DFT results

Compound; Space group; Functional; Result
V5Si3N; P6_3/mcm, hexagonal; r2SCAN meta-GGA; "EFG V_zz (Si) -4.16 ×10²¹ V/m²; (V_xx − V_yy)/V_zz at the Si site 0.98; EFG V_zz (N) -1.11 ×10²¹ V/m²; (V_xx − V_yy)/V_zz at the N site 0.00; unsigned quadrupole coupling constant (QCC) of N 0.547 MHz; maximum nitrogen nuclear quadrupole resonance (NQR) frequency 0.411 MHz"
ZnPd8Sb2; C2/m, monoclinic; r2SCAN meta-GGA; "EFG V_zz (Zn) 2.99 ×10²¹ V/m²; (V_xx − V_yy)/V_zz at the Zn site 0.73; unsigned quadrupole coupling constant (QCC) of Zn 8.83 MHz; maximum zinc nuclear quadrupole resonance (NQR) frequency 2.44 MHz; EFG V_zz (Sb) 6.60 ×10²¹ V/m²; (V_xx − V_yy)/V_zz at the Sb site 0.36"
Bi2YNa3Te6; C2/m, monoclinic; r2SCAN+rVV10; "EFG V_zz (Y) 0.42 ×10²¹ V/m²; (V_xx − V_yy)/V_zz at the Y site 0.70; EFG V_zz (Bi) -1.79 ×10²¹ V/m²; (V_xx − V_yy)/V_zz at the Bi site 0.10; unsigned quadrupole coupling constant (QCC) of Bi 18.2 MHz; maximum bismuth nuclear quadrupole resonance (NQR) frequency 3.04 MHz"
SnCaSi4O10; P4/ncc, tetragonal; r2SCAN meta-GGA; "EFG V_zz (Si) -2.64 ×10²¹ V/m²; (V_xx − V_yy)/V_zz at the Si site 0.32"
Cu3Pd4Ni2; C2/m, monoclinic; r2SCAN meta-GGA; "EFG V_zz (Ni) 0.43 ×10²¹ V/m²; (V_xx − V_yy)/V_zz at the Ni site 0.13; unsigned quadrupole coupling constant (QCC) of Ni 1.68 MHz; maximum nickel nuclear quadrupole resonance (NQR) frequency 0.843 MHz"
CaSrOTe; P4/nmm, tetragonal; r2SCAN meta-GGA; "EFG V_zz (Sr) -5.12 ×10²¹ V/m²; (V_xx − V_yy)/V_zz at the Sr site 0.00; unsigned quadrupole coupling constant (QCC) of Sr 37.8 MHz; maximum strontium nuclear quadrupole resonance (NQR) frequency 6.29 MHz; EFG V_zz (Ca) 5.84 ×10²¹ V/m²; (V_xx − V_yy)/V_zz at the Ca site 0.00"
Ag2Sc; Cmcm, orthorhombic; r2SCAN meta-GGA; "EFG V_zz (Sc) 0.73 ×10²¹ V/m²; (V_xx − V_yy)/V_zz at the Sc site 0.46; unsigned quadrupole coupling constant (QCC) of Sc 3.89 MHz; maximum scandium nuclear quadrupole resonance (NQR) frequency 0.816 MHz"
NiCo2Ti5Zr2; P4/mbm, tetragonal; r2SCAN meta-GGA; "EFG V_zz (Zr) 5.10 ×10²¹ V/m²; (V_xx − V_yy)/V_zz at the Zr site 0.94; unsigned quadrupole coupling constant (QCC) of Zr 21.7 MHz; maximum zirconium nuclear quadrupole resonance (NQR) frequency 5.79 MHz; EFG V_zz (Co) 7.06 ×10²¹ V/m²; (V_xx − V_yy)/V_zz at the Co site 0.22"
zirconium ruthenium phosphide; Pnma, orthorhombic; r2SCAN meta-GGA; "EFG V_zz (Zr) -4.69 ×10²¹ V/m²; (V_xx − V_yy)/V_zz at the Zr site 0.15; unsigned quadrupole coupling constant (QCC) of Zr 20.0 MHz; maximum zirconium nuclear quadrupole resonance (NQR) frequency 5.96 MHz; EFG V_zz (Ru) 4.18 ×10²¹ V/m²; (V_xx − V_yy)/V_zz at the Ru site 0.17"
GaAgY; C2/m, monoclinic; r2SCAN meta-GGA; "EFG V_zz (Y) 2.31 ×10²¹ V/m²; (V_xx − V_yy)/V_zz at the Y site 0.47; EFG V_zz (Ag) 7.65 ×10²¹ V/m²; (V_xx − V_yy)/V_zz at the Ag site 0.12; EFG V_zz (Ga) 5.58 ×10²¹ V/m²; (V_xx − V_yy)/V_zz at the Ga site 0.28"
Ca2TlCs2Cl7; I4/mmm, tetragonal; r2SCAN+rVV10; "EFG V_zz (Cs) -2.90 ×10²¹ V/m²; (V_xx − V_yy)/V_zz at the Cs site 0.00; unsigned quadrupole coupling constant (QCC) of Cs 0.241 MHz; maximum cesium nuclear quadrupole resonance (NQR) frequency 0.052 MHz; EFG V_zz (Tl) 0.39 ×10²¹ V/m²; (V_xx − V_yy)/V_zz at the Tl site 0.00"
HgPt5P; P4/mmm, tetragonal; r2SCAN meta-GGA; "EFG V_zz (P) 0.95 ×10²¹ V/m²; (V_xx − V_yy)/V_zz at the P site 0.00"
VW6Cr; Cmmm; r2SCAN meta-GGA; "EFG V_zz (V) 0.72 ×10²¹ V/m²; (V_xx − V_yy)/V_zz at the V site 0.31; unsigned quadrupole coupling constant (QCC) of V 0.910 MHz; maximum vanadium nuclear quadrupole resonance (NQR) frequency 0.193 MHz; EFG V_zz (Cr) -0.47 ×10²¹ V/m²; (V_xx − V_yy)/V_zz at the Cr site 0.49"
ZnCuRh2Sc4; R-3m, rhombohedral; r2SCAN meta-GGA; "EFG V_zz (Rh) 0.09 ×10²¹ V/m²; (V_xx − V_yy)/V_zz at the Rh site 0.00; EFG V_zz (Cu) 0.19 ×10²¹ V/m²; (V_xx − V_yy)/V_zz at the Cu site 0.00; unsigned quadrupole coupling constant (QCC) of Cu 1.00 MHz; maximum copper nuclear quadrupole resonance (NQR) frequency 0.501 MHz"
C4H12Cu3Mo2N2O10; P-1, triclinic; r2SCAN+U+rVV10; "EFG V_zz (N) -5.40 ×10²¹ V/m²; (V_xx − V_yy)/V_zz at the N site 0.36; unsigned quadrupole coupling constant (QCC) of N 2.67 MHz; maximum nitrogen nuclear quadrupole resonance (NQR) frequency 2.24 MHz; EFG V_zz (Mo) 7.12 ×10²¹ V/m²; (V_xx − V_yy)/V_zz at the Mo site 0.30"
Zr4ON3F5; P2_1/c, monoclinic; r2SCAN meta-GGA; "EFG V_zz (O) -1.64 ×10²¹ V/m²; (V_xx − V_yy)/V_zz at the O site 0.38; unsigned quadrupole coupling constant (QCC) of O 1.01 MHz; maximum oxygen nuclear quadrupole resonance (NQR) frequency 0.296 MHz"